Computed values

Within HSE06-D3(BJ)//r²SCAN+rVV10, the reaction Sn-O-H* + Hf(NMe2)4 → Sn-O-Hf(NMe2)3* + HNMe2 (next cycle's ligand exchange; following O-H* + SnCl4 → O-SnCl3* + HCl and then O-SnCl3* + H2O → O-SnCl2(OH)* + HCl and then O-SnCl2(OH)* + H2O → O-SnCl(OH)2* + HCl and then O-SnCl(OH)2* + H2O → O-Sn(OH)3* + HCl; the grafted Sn is bonded to one O and one OH of the surface) on α-cristobalite SiO2(101) with 4.9 single silanols per nm² (1.63 nm² cell) (remark: r2SCAN+rVV10 missed its lab check on barriers; a lower path may exist; other bonds change too) is found to have a surface reaction barrier from the adsorbed reactant, E_act of 0.32 eV, a relative energy of the transition state (zero = separated reactants) of -2.08 eV, a reverse barrier from the adsorbed products of 0.95 eV and an overall reaction barrier, maximum energy rise from any state to a subsequent state, including product desorption of 1.51 eV.
Within HSE06-D3(BJ)//r²SCAN+rVV10, the etch step (*Ge)2(*SiCl)SiCl + HCl(g) → (*Ge)(*SiCl)SiCl2 + *GeH (HCl breaking the Si-Ge back bond; Ge in place of two of the site's Si neighbours) on Si(100)-(2×1), with one Cl on each dimer atom (1.18 nm² cell) (remark: r2SCAN+rVV10 missed its lab check on barriers) is found to have an E(TS) − E(adsorbed reactants) of 1.75 eV, a transition state energy ETS referenced to the free reactants of 1.59 eV, a reverse barrier height of 1.27 eV and an overall Ea (max. rise from any state to a later state) of 1.75 eV.